DFT results

crystal, symmetry, system, method, remark, result
BiMgVO₅, P2₁/c, "bismuth-site vacancy (v_Bi), at the allowed chemical potentials that minimize its formation energy", r2SCAN with HSE06 band edges, further charges may be stable, energy of formation for net charge +3 with the electron chemical potential at the VBM 3.10 eV; energy of formation for net charge +2 with the electron chemical potential at the VBM 2.94 eV; energy of formation for net charge +1 with the electron chemical potential at the VBM 3.90 eV; energy of formation for net charge 0 with the electron chemical potential at the VBM 5.10 eV; energy of formation for net charge -1 with the electron chemical potential at the VBM 6.66 eV; energy of formation for net charge -2 with the electron chemical potential at the VBM 8.17 eV
Zr4Fe4Si7, I4/mmm, -, r2SCAN meta-GGA, -, formation enthalpy -0.67 eV per atom
AsPO₄, Pnma, -, HSE06 hybrid DFT, -, computed band gap of the monolayer 6.25 eV
Zr₅Pt₃ (0001) surface, P6₃/mcm, "terminated by 2 Zr, with Zr₃Pt₃ beneath", r2SCAN meta-GGA, -, workfunction 3.13 eV
monoclinic HfO₂, -, nitrogen–scandium defect pair (N_O–Sc_Hf), PBE0, the host may rearrange around N_O(+3), binding energy Eb for N_O⁺³ + Sc_Hf⁻¹ → (N_O-Sc_Hf)⁺² (positive = bound) 1.29 eV
alpha-quartz GeO₂, P3₁21, fluorine–phosphorus defect pair (F_O–P_Ge), HSE06 hybrid DFT, F_O–P_Ge(0) has rearranged away from the named sites, binding energy Eb for neutral defects (positive = bound) 2.19 eV
Hf₂(CN₂)N₂, P3̄m1, "neutral carbon-site vacancy (V_C), C-rich chemical potentials", r2SCAN meta-GGA, -, unrelaxed defect formation energy 8.29 eV; Δμ_tot 2 μ_B
LuSeAt, Pmmn, -, r2SCAN+rVV10, -, exfoliation energy (E_exf) 13.8 meV Å⁻²; E_exf 53 meV/atom; single-layer ionisation potential 6.03 eV; electron affinity (EA) of a single layer 3.58 eV